Calculated properties

| Crystal | Symmetry | System | Theory | Remark | Result | experimental value |
|---|---|---|---|---|---|---|
| zinc-blende BeS | - | - | PET-MAD-S 1.6 (machine-learned potential) | - | cell volume per atom 14.4 A^3/atom | - |
| YLuV2Se8 | I-4 | - | PET-MAD-S 1.6 (machine-learned potential) | without LO-TO splitting | highest optical phonon frequency at Γ 344 cm^-1 | - |
| Ga3AlSbP2N | Pmm2 | - | MACE-MPA-0 (machine-learned potential) | - | cell volume per atom 19.4 A^3/atom | - |
| LaPt4Zn | P-6m2 | - | SG4 | - | average DOS within approximately ±0.2 eV of the Fermi level 0.688 states/eV per atom | - |
| ScBi2AsSe4Te2 | Cm | - | LDA | - | conduction-band effective mass 0.28 m_0 | - |
| CaTaN2 | R-3m | - | PET-OMat-S (machine-learned potential) | - | B0 189 GPa | - |
| LaFeMoC2 | I-4m2 | - | HSE06 | - | average DOS within approximately ±0.4 eV of the Fermi level 0.365 states/eV per atom; highest Γ-point phonon frequency of the simulation cell 591.2 cm^-1; enthalpy of mixing ΔH_mix from the I4/mmm end members LaFe2C2 and LaMo2C2 58.22 meV per atom | - |
| Bi2Pd | C2/m | - | HSE06 | - | average DOS within approximately ±0.4 eV of the Fermi level 0.365 states/eV per atom | - |
| CaSbO2Cl | P2_1/m | - | PBEsol | - | B0 48 GPa | - |
| Zr2TaC3 | Immm | - | HSE06 | - | computed energy band gap 0.00 eV | - |
| Ba2InO3Br | P4/nmm | - | PBEsol+D3(BJ) | doubtful: it includes the strain energy of another functional's geometry | formation energy -2.54 eV per atom | - |
| W3Cr | Fm-3m | - | AM05 | without LO-TO splitting | highest optical phonon frequency at Γ 255 cm^-1 | - |
| ZnCd4S2Se3 | Imm2 | - | PBEsol | - | minimum optical phonon frequency ω_min at the Γ point (imaginary modes negative) 34.14 cm^-1 | - |
| MnVCo6Ga4 | C2/m | - | SevenNet-0 (machine-learned potential) | - | cell volume per atom 11.9 A^3/atom | - |
| TaNbMo6 | P4/mmm | - | PET-MAD-S 1.6 (machine-learned potential) | - | minimum optical phonon frequency ω_min at the Γ point (imaginary modes negative) 112.0 cm^-1 | - |
| ScVO4 | P2/c | 6 GPa | r2SCAN | - | lattice parameter a 4.720 Å; lattice constant b 5.130 Å; unit cell dimension c 4.923 Å; mass per unit volume 4.493 g cm⁻³; nearest-neighbor distance averaged over all atoms 1.819 Å; shortest O–neighbor distance in the first coordination shell 1.702 Å | ScVO4 (I41/amd) at ambient pressure: density = 3600 kg/m³ |